With r²SCAN, we obtain for LaCuO2 in P63/mmc a high-frequency relative permittivity of 4.57, an ε_ion of 7.63, a refractive index (RI) of 2.14, a birefringence magnitude of 0.134, a reflectance R (hν < Eg) of 0.131 and an optical polarizability of 9.38 Å³ per formula unit.

Calculations on electron carriers in Y3ScO6 in R-3 with HSE06 with spin–orbit coupling yield a Seebeck coefficient α for a doping density of 1e+18/cm³ at 300 K of -406 uV/K, a Seebeck coefficient α for a doping density of 1e+19/cm³ at 300 K of -215 uV/K, a Seebeck coefficient α for a doping density of 1e+20/cm³ at 300 K of -79 uV/K and a Seebeck coefficient α for a doping density of 1e+21/cm³ at 300 K of -46 uV/K.